Q: What does MACE-MPA-0 (machine-learned potential) give for In₃Ni₂ (P3̄m1) ((112̄0) biaxial strain, ε = +1%)?
A: The energy relative to the unstrained cell is 1.812 meV/atom and the mean in-plane stress, positive in tension is 1.556 GPa.